## (101)-oriented alpha-cristobalite SiO2 with 4.9 Q3 Si-OH surface sites per nm², band of the bend of OH bonded to Si (the higher in wavenumber of 2 such; one mode per cell) at the reacting site after the step O-HfCl3* + N2H4 → O-HfCl2(NHNH2)* + HCl (earlier: HfCl4 binds at O-H and loses Cl as HCl), 1.6 nm² supercell
DFT-PBEsol results
remark: not checked against measurements; the product may have lower forms
integrated IR absorption intensity per cell, polarised along the surface normal: 0.5 km/mol

## (001) face of silicon (2×1 structure, rest of the surface covered with H), band of the umbrella of SiH3 bonded to Ge (one mode per cell) at the reacting site after the step SiH4(g) → SiH3* + H* (at the two atoms of one dimer (bare Si and bare Ge)), 2.4 nm² supercell
DFT-PBEsol results
remark: not checked against measurements; the product may have lower forms
integrated IR absorption intensity per cell, polarised along the surface normal: 120 km/mol